DFT results

RPBE//rev-vdW-DF2 run on CHOH* dissociation to CH* and OH* on the mixed Ni/Si termination of NiSi(010) (b < a < c setting) finished: activation barrier from the adsorbed reactant = 0.37 eV
RPBE//rev-vdW-DF2 run on dissociation of MoF5* into MoF4* and F* on Si-terminated hexagonal MoSi2(10-11) (remark: the surface itself rearranges; it probably has a faster way to split; further bonds break past the saddle) finished: activation barrier from the adsorbed reactant = 0.10 eV, energy of the transition state relative to the gas-phase reactant = -0.84 eV
RPBE//rev-vdW-DF2 run on reaction Rh(cyclo[CCH2CH2CHCHCH2CH2CH])(EtCp)* → Rh(EtCp)* + cyclo[CCH2CH2CHCHCH2CH2CH]* on Rh(211) (remark: the saddle is mainly another motion than the bond's breaking) finished: activation barrier from the adsorbed reactant = 1.00 eV
rev-vdW-DF2 run on CH3NH2(a) → CH3(a) + NH2(a), Al3Sc(111), Al/Sc termination (remark: this method missed its lab check) finished: activation barrier from the adsorbed reactant = 1.82 eV, energy of the transition state relative to the gas-phase reactant = 0.66 eV
optB88-vdW//rev-vdW-DF2 run on CH2CHC(O)CHCHCCH* → CHCHC(O)CHCHCCH* + H* on Mo(110) (remark: the same calculation in rev-vdW-DF2 missed its lab check) finished: activation barrier from the adsorbed reactant = 0.62 eV, energy of the transition state relative to the gas-phase reactant = -6.32 eV
RPBE//rev-vdW-DF2 run on reaction Cu(hfac)(vtms)* → Cu(vtms)* + hfac* on Al-terminated θ-CuAl2(001) precovered with 5.5 CH3 per nm², 1.83 nm² cell, hfac: hexafluoroacetylacetonate, vtms: vinyltrimethylsilane, SiC5H12 (remark: the surface itself rearranges; the layer rearranges into a higher form than its reference, and a lower one may exist; it may split as it lands; the reactant is unbound in this method, so this means little) finished: activation barrier from the adsorbed reactant = 0.03 eV
RPBE//rev-vdW-DF2 run on the reaction CH3F* → CH3* + F* on N-terminated ε-TaN(10-11) (remark: a structure isn't fully relaxed) finished: activation barrier from the adsorbed reactant = 0.32 eV, energy of the transition state relative to the gas-phase reactant = 0.02 eV
r2SCAN+rVV10//rev-vdW-DF2 run on SiF* dissociation to F* and Si* on the Ru(0001) surface (remark: the same calculation in rev-vdW-DF2 missed its lab check) finished: activation barrier from the adsorbed reactant = 1.81 eV
optB88-vdW//rev-vdW-DF2 run on the reaction Si(CH3)2* → SiCH3* + CH3* on Cu(111) (remark: the same calculation in rev-vdW-DF2 missed its lab check) finished: activation barrier from the adsorbed reactant = 1.07 eV
optB88-vdW//rev-vdW-DF2 run on elementary step SiFI2* + * → SiI2* + F* on Mo3Si(110) with Si termination (remark: the same calculation in rev-vdW-DF2 missed its lab check) finished: activation barrier from the adsorbed reactant = 1.09 eV
optB88-vdW//rev-vdW-DF2 run on CNC(CH3)(O)NC* fragmentation step giving CH3C(O)NC* + CN* on an Ni(111) slab (remark: the same calculation in rev-vdW-DF2 missed its lab check) finished: activation barrier from the adsorbed reactant = 0.01 eV
r2SCAN+rVV10//rev-vdW-DF2 run on reaction Mo(N(CH3)2)2N* → Mo(N(CH3)2)N* + N(CH3)2* on Mo/N-terminated β-Mo2N(001) (remark: the same calculation in rev-vdW-DF2 missed its lab check) finished: activation barrier from the adsorbed reactant = 1.61 eV
optB88-vdW//rev-vdW-DF2 run on CO* → C* + O* on Co/Si-terminated CoSi(100) (remark: the same calculation in rev-vdW-DF2 missed its lab check) finished: activation barrier from the adsorbed reactant = 2.79 eV, energy of the transition state relative to the gas-phase reactant = 0.74 eV
RPBE//rev-vdW-DF2 run on surface reaction Ir(acac)2(ads) → Ir(CH3C(O)CC(CH3)O)(acac)(ads) + H(ads) on Ir(111), acac: acetylacetonate finished: activation barrier from the adsorbed reactant = 1.08 eV
rev-vdW-DF2 run on the reaction CHCC* → CCC* + H* on Al-terminated Al3Ta(110) (remark: this method missed its lab check) finished: activation barrier from the adsorbed reactant = 1.73 eV
optB88-vdW//rev-vdW-DF2 run on CH3C(O)CHCCH* dissociation to CH3CCHCCH* + O* on the IrAl(110) surface exposing both Al and Ir (remark: the same calculation in rev-vdW-DF2 missed its lab check) finished: activation barrier from the adsorbed reactant = 1.06 eV